First-principles data

r2SCAN+rVV10 run on CrF5K2O (space group C2/c), neutral missing K atom (v_K), cell size N_atoms = 36 finished: computed width of the largest electronic gap close to EF = 1.532 eV, computed gap between the highest occupied and lowest unoccupied levels = 0.000 eV
MS-B86bl run on AcBrHI (space group R3m) finished: computed width of the largest electronic gap close to EF = 4.169 eV, computed gap between the highest occupied and lowest unoccupied levels = 4.169 eV
HSE run on F3FrPb (space group R3c) finished: computed width of the largest electronic gap close to EF = 4.397 eV, computed gap between the highest occupied and lowest unoccupied levels = 4.397 eV
HSE run on AlBiMg2O6 (space group R3), neutral missing Bi atom (v_Bi), cell size N_atoms = 40 finished: computed width of the largest electronic gap close to EF = 1.410 eV, computed gap between the highest occupied and lowest unoccupied levels = 0.292 eV, total magnetic moment per cell = 5 Bohr magnetons, maximum atom-resolved spin moment = 0.675 Bohr magnetons
HSE run on S3Se2Te3Zn8 (space group Pm), substitutional P on the S site (P_S) (site 2 of 3), substituted fraction x = 1/6 finished: computed width of the largest electronic gap close to EF = 1.887 eV, computed gap between the highest occupied and lowest unoccupied levels = 0.000 eV
DD-PBE0 run on TiGe3O8 (space group Pmmm) finished: computed width of the largest electronic gap close to EF = 3.425 eV, computed gap between the highest occupied and lowest unoccupied levels = 3.425 eV
DD-PBE0 run on I4Na2Pb (space group Cmmm) finished: computed width of the largest electronic gap close to EF = 4.265 eV, computed gap between the highest occupied and lowest unoccupied levels = 4.265 eV
DD-r2SCANH run on O3SiZn ilmenite finished: computed width of the largest electronic gap close to EF = 7.497 eV, computed gap between the highest occupied and lowest unoccupied levels = 7.497 eV
r2SCAN+D4 run on O2Se (space group P2_12_12_1), substitutional Sb on the Se site (Sb_Se), substituted fraction x = 1/8 finished: computed width of the largest electronic gap close to EF = 2.458 eV, computed gap between the highest occupied and lowest unoccupied levels = 0.706 eV
HSE run on Hg3S8Zn5 (space group Pm), substitutional In on the Zn site (In_Zn) (site 4 of 5), substituted fraction x = 1/10 finished: computed width of the largest electronic gap close to EF = 1.456 eV, computed gap between the highest occupied and lowest unoccupied levels = 0.000 eV
HSEsol run on eulytite-type Bi4Ge3O12, substitutional Ru on the Bi site (Ru_Bi), substituted fraction x = 1/8 finished: computed width of the largest electronic gap close to EF = 2.437 eV, computed gap between the highest occupied and lowest unoccupied levels = 2.437 eV, total magnetic moment per cell = 1 Bohr magnetons, maximum atom-resolved spin moment = 0.700 Bohr magnetons; vs expt.: undoped Bi4Ge3O12 (eulytite, I-43d): band gap 4.1 eV (298 K, approximate value)
DSH run on Br6CsNa2Y (space group R3) finished: computed width of the largest electronic gap close to EF = 7.241 eV, computed gap between the highest occupied and lowest unoccupied levels = 7.241 eV